Computed values

1. α-quartz SiO$_2$ (space group P3$_2$21): DFT-PBE energy difference ΔE with respect to the C2 phase -30.50 meV atom⁻¹